{"formula": "ilmenite cadmium metastannate", "sg": "R3̄", "xc": "r2SCAN", "shear modulus (Hill average) [GPa]": 49.97, "Young's modulus (Hill average) [GPa]": 135.1, "elastic constant C11 [GPa]": 274.4, "elastic constant C12 [GPa]": 143.8, "elastic constant C13 [GPa]": 99.22, "elastic constant C33 [GPa]": 185.1}
{"formula": "CdHg₂S₂Se", "sg": "Cmc2₁", "xc": "Stillinger-Weber (force field)", "shear modulus (Hill average) [GPa]": 26.76, "Young's modulus (Hill average) [GPa]": 70.11, "Poisson's ratio (Hill average)": 0.310, "longitudinal speed of sound in a polycrystal [km/s]": 3.726, "transverse speed of sound in a polycrystal [km/s]": 1.955, "elastic Debye temperature [K]": 219.9}
{"formula": "BaMgO₂", "sg": "P3₁21", "xc": "SevenNet-0 (machine-learned potential)", "shear modulus (Hill average) [GPa]": 36.94, "Young's modulus (Hill average) [GPa]": 95.09, "elastic constant C11 [GPa]": 121.5, "elastic constant C12 [GPa]": 53.70, "elastic constant C13 [GPa]": 50.04, "elastic constant C33 [GPa]": 119.9}
{"formula": "Ta₃V₃RhNi", "sg": "R3", "xc": "PET-OMat-S (machine-learned potential)", "shear modulus (Hill average) [GPa]": 86.21, "Young's modulus (Hill average) [GPa]": 225.9, "highest zone-centre vibration of the computed cell [cm⁻¹]": 328.1, "energy of mixing from V6RhNi and Ta6RhNi in the Pm-3 structure [meV/atom]": 28.20, "Poisson's ratio (Hill average)": 0.310, "longitudinal speed of sound in a polycrystal [km/s]": 5.144}
{"formula": "Ba₂AgCu", "sg": "P2₁/m", "xc": "PET-OMAD-S (machine-learned potential)", "shear modulus (Hill average) [GPa]": 12.38, "Young's modulus (Hill average) [GPa]": 31.40, "Poisson's ratio (Hill average)": 0.268, "longitudinal speed of sound in a polycrystal [km/s]": 2.594, "transverse speed of sound in a polycrystal [km/s]": 1.460, "elastic Debye temperature [K]": 152.5}
{"formula": "Y₅ZrSb₆", "sg": "C2/m", "xc": "PET-MAD-S 1.6 (machine-learned potential)", "shear modulus (Hill average) [GPa]": 35.70, "Young's modulus (Hill average) [GPa]": 89.92, "Poisson's ratio (Hill average)": 0.259, "longitudinal speed of sound in a polycrystal [km/s]": 4.254, "transverse speed of sound in a polycrystal [km/s]": 2.425, "elastic Debye temperature [K]": 261.6}
{"formula": "CdZn₄SeTe₄", "sg": "R3m", "xc": "PET-OMat-S+D3(BJ) (machine-learned potential)", "shear modulus (Hill average) [GPa]": 17.92, "Young's modulus (Hill average) [GPa]": 47.71, "elastic constant C11 [GPa]": 74.21, "elastic constant C12 [GPa]": 33.93, "elastic constant C13 [GPa]": 29.84, "elastic constant C33 [GPa]": 88.99}
{"formula": "La₂Ni₂Au", "sg": "Cmmm", "xc": "PET-OMat-S (machine-learned potential)", "shear modulus (Hill average) [GPa]": 21.27, "Young's modulus (Hill average) [GPa]": 58.03, "Poisson's ratio (Hill average)": 0.364}
{"formula": "Hg₄SrZn₃O₈", "sg": "R3̄m", "xc": "MACE-MPA-0+D3(BJ) (machine-learned potential)", "shear modulus (Hill average) [GPa]": 16.56, "Young's modulus (Hill average) [GPa]": 46.85, "elastic constant C11 [GPa]": 122.6, "elastic constant C12 [GPa]": 52.99, "elastic constant C13 [GPa]": 62.20, "elastic constant C33 [GPa]": 279.9}
{"formula": "WTi2VC4", "sg": "C2/m", "xc": "PET-OMAD-S (machine-learned potential)", "shear modulus (Hill average) [GPa]": 169.1, "Young's modulus (Hill average) [GPa]": 421.0, "Poisson's ratio (Hill average)": 0.245, "longitudinal speed of sound in a polycrystal [km/s]": 7.843, "transverse speed of sound in a polycrystal [km/s]": 4.560, "elastic Debye temperature [K]": 707.2}
{"formula": "Ag₇CuAu", "sg": "Cm", "xc": "EAM (force field)", "shear modulus (Hill average) [GPa]": 32.54, "Young's modulus (Hill average) [GPa]": 88.90, "highest zone-centre vibration of the computed cell [cm⁻¹]": 179.4, "energy of mixing from Ag7Cu2 and Ag7Au2 in the C2/m structure [meV/atom]": -10.26, "Poisson's ratio (Hill average)": 0.366, "longitudinal speed of sound in a polycrystal [km/s]": 3.687}
{"formula": "Cd₄Al₃GaAs₄S₄", "sg": "R3m", "xc": "SevenNet-0 (machine-learned potential)", "shear modulus (Hill average) [GPa]": 18.31, "Young's modulus (Hill average) [GPa]": 49.41, "elastic constant C11 [GPa]": 79.60, "elastic constant C12 [GPa]": 35.89, "elastic constant C13 [GPa]": 39.38, "elastic constant C33 [GPa]": 110.4}
{"formula": "Au5Cu4", "sg": "I4/mmm", "xc": "EAM (force field)", "shear modulus (Hill average) [GPa]": 34.52, "Young's modulus (Hill average) [GPa]": 95.80, "elastic constant C11 [GPa]": 205.1, "elastic constant C12 [GPa]": 96.14, "elastic constant C13 [GPa]": 130.3, "elastic constant C33 [GPa]": 157.8}
{"formula": "ordered GaSe₀.₆₂₅S₀.₃₇₅", "sg": "P3m1", "xc": "SevenNet-0+D3(BJ) (machine-learned potential)", "shear modulus (Hill average) [GPa]": 14.32, "Young's modulus (Hill average) [GPa]": 36.64, "elastic constant C11 [GPa]": 74.24, "elastic constant C12 [GPa]": 28.70, "elastic constant C13 [GPa]": 7.73, "elastic constant C33 [GPa]": 36.27}
{"formula": "Hf₃Co₄Ge₂Si₂", "sg": "Immm", "xc": "PET-OMat-S (machine-learned potential)", "shear modulus (Hill average) [GPa]": 104.0, "Young's modulus (Hill average) [GPa]": 259.9, "highest zone-centre vibration of the computed cell [cm⁻¹]": 418.2, "Poisson's ratio (Hill average)": 0.250, "longitudinal speed of sound in a polycrystal [km/s]": 5.514, "transverse speed of sound in a polycrystal [km/s]": 3.183}
{"formula": "Ca₂Zn₃", "sg": "P4/mbm", "xc": "SevenNet-0 (machine-learned potential)", "remark": "doubtful: it relaxed to a cell whose proportions differ from the given one's by over 8%", "shear modulus (Hill average) [GPa]": 10.80, "Young's modulus (Hill average) [GPa]": 29.44, "elastic constant C11 [GPa]": 42.78, "elastic constant C12 [GPa]": 34.37, "elastic constant C13 [GPa]": 32.52, "elastic constant C33 [GPa]": 39.58}
{"formula": "Sn₄Si₃Ge₅", "sg": "Cm", "xc": "MACE-MPA-0 (machine-learned potential)", "shear modulus (Hill average) [GPa]": 27.60, "Young's modulus (Hill average) [GPa]": 71.66, "Poisson's ratio (Hill average)": 0.298, "Vickers hardness (empirical estimate) [GPa]": 4.167}
{"formula": "ordered Na₀.₂₅Li₀.₇₅N₃", "sg": "C2/m", "xc": "PET-MAD-S 1.6 (machine-learned potential)", "shear modulus (Hill average) [GPa]": 17.19, "Young's modulus (Hill average) [GPa]": 44.15, "highest zone-centre vibration of the computed cell [cm⁻¹]": 2211, "energy of mixing from LiN3 and NaN3 in the C2/m structure [meV/atom]": 12.07, "Poisson's ratio (Hill average)": 0.284, "longitudinal speed of sound in a polycrystal [km/s]": 5.478}
{"formula": "CaLa₃Y₄C₁₆", "sg": "I4mm", "xc": "PET-OMAD-S (machine-learned potential)", "shear modulus (Hill average) [GPa]": 39.98, "Young's modulus (Hill average) [GPa]": 106.3, "highest zone-centre vibration of the computed cell [cm⁻¹]": 1685, "energy of mixing from LaYC4 and CaYC4 in the P4/nmm structure [meV/atom]": 7.247, "Poisson's ratio (Hill average)": 0.329}
{"formula": "ScVB₄", "sg": "P6/mmm", "xc": "PET-OMAD-S (machine-learned potential)", "shear modulus (Hill average) [GPa]": 215.8, "Young's modulus (Hill average) [GPa]": 485.6, "elastic constant C11 [GPa]": 559.1, "elastic constant C12 [GPa]": 55.70, "elastic constant C13 [GPa]": 94.07, "elastic constant C33 [GPa]": 363.4}
{"formula": "SrCaF2", "sg": "R-3m", "xc": "HSE06", "shear modulus (Hill average) [GPa]": 21.41, "Young's modulus (Hill average) [GPa]": 55.14, "elastic constant C11 [GPa]": 72.10, "elastic constant C12 [GPa]": 30.36, "elastic constant C13 [GPa]": 27.38, "elastic constant C33 [GPa]": 75.69}
{"formula": "TaVFe", "sg": "P4/nbm", "xc": "MACE-MPA-0 (machine-learned potential)", "shear modulus (Hill average) [GPa]": 57.20, "Young's modulus (Hill average) [GPa]": 153.9, "elastic constant C11 [GPa]": 263.9, "elastic constant C12 [GPa]": 141.5, "elastic constant C13 [GPa]": 110.6, "elastic constant C33 [GPa]": 241.2}
{"formula": "MnAu₆Ag₂", "sg": "C2/m", "xc": "PET-OMat-S (machine-learned potential)", "shear modulus (Hill average) [GPa]": 26.30, "Young's modulus (Hill average) [GPa]": 73.45, "Poisson's ratio (Hill average)": 0.397, "longitudinal speed of sound in a polycrystal [km/s]": 3.169, "transverse speed of sound in a polycrystal [km/s]": 1.312, "elastic Debye temperature [K]": 170.1}
{"formula": "HgAlSCl", "sg": "P3m1", "xc": "MACE-MPA-0 (machine-learned potential)", "shear modulus (Hill average) [GPa]": 6.75, "Young's modulus (Hill average) [GPa]": 17.96, "elastic constant C11 [GPa]": 53.11, "elastic constant C12 [GPa]": 17.83, "elastic constant C13 [GPa]": 5.33, "elastic constant C33 [GPa]": 19.36}